Computed values

Formula; Symmetry; System; Method; Remark; Result; measured
GeTiO3; Amm2; -; WC; -; hole eff. mass (directional harmonic avg.) 0.736 mₑ; -
B1 lead(II) telluride; -; pressurized to 1.5 GPa; PBE0@PBE; -; theoretical VBM–CBM gap 1.41 eV; PbTe (rock salt, Fm-3m) at ambient pressure: band gap = 0.31 eV (300 K)
Ba3 N2 O12 Si6; P-3, No. 147; uniaxially strained by -1% along [1-100]; PBEsol; -; "hole eff. mass (directional harmonic avg.) 1.833 mₑ; energy relative to the unstrained structure 0.616 meV atom⁻¹; σ (uniaxial, tension positive) -1.282 GPa"; -
S2 Se2 Ta1 W1; P3m1, No. 156; +2.4% equibiaxial strain in (0001), other strain components zero; PBE; -; average DOS within approximately ±0.2 eV of the Fermi level 0.426 states/eV per atom; -
Cd1 Cl6 Cs2 Hg1; Fm-3m, No. 225; -; HSE06@PBE; -; theoretical minimum direct energy gap 1.676 eV; -
Al2 N6 Sc3 Y1; P3m1, No. 156; P3m1 site ordering, fraction of unlike pairs = 25%; revTPSS; doubtful: it includes the strain energy of another functional's geometry; E_form -1.62 eV/atom; -
TiSiC2; P63mc; at 8 GPa; LDA; -; mean atomic volume 10.9 Å^3/atom; -
Ba1 Bi1 Pd2 Sb1; Pmm2, No. 25; +2.4% equibiaxial strain in (001), other strain components zero; PBE; -; "average DOS within approximately ±0.2 eV of the Fermi level 0.585 states/eV per atom; energy relative to the unstrained structure 12.49 meV atom⁻¹; half-trace of the in-plane stress tensor (compression negative) 2.988 GPa"; -